DFT results

With DFT (r2SCAN), we obtain for a Si vacancy with added 4 H near the interface of SiO2 on Si0.75Ge0.25(110) strained to Si (2.9 Å into the Si0.75Ge0.25 from interface 1) (remark: one site in one model; includes a wider rearrangement of the stack; its rebonding leaves an atom further out short of a bond; not checked against measurements) a binding energy of 4 H relative to free atoms (positive = bound), in charge state 0 before and after of 10.87 eV, an energy gained on binding 4 isolated hydrogen atoms, Fermi level at the VBM of Si<sub>0.75</sub>Ge<sub>0.25</sub> of 10.87 eV and a binding energy vs. 4 free H atoms (bound if > 0), Fermi energy at the centre of the Si<sub>0.75</sub>Ge<sub>0.25</sub> gap of 10.87 eV.